Computed values

Formula; Case; Functional; Remark; Mean length of the bonds involved in the stretch [Å]
a-SiO2 (4.1 OH/nm²); band of the O-H stretch of OH bonded to Si (2 modes per cell), 1.5 nm² cell; DFT (PBEsol); one small patch, and a learned potential made the glass; 0.970
H-covered Si(001)-2×1; band of the antisymmetric B-H stretch of BH2 bonded to two Si (one mode per cell) at the reacting site after the step BH3(g) + H* → BH2* + H2(g) (at a surface Si atom), 2.4 nm² cell; DFT (PBEsol); the product may have lower forms; 1.215
β-Si3N4(0001) with surface densities of 6.0 nm⁻² for NH2 and 6.0 nm⁻² for NH; band of the antisymmetric Si-N stretch of NH bonded to two Si (one mode per cell) at the reacting site before the step N-H* + MoCl5 → N-MoCl4* + HCl, 1.5 nm² cell; DFT (PBEsol); -; 1.718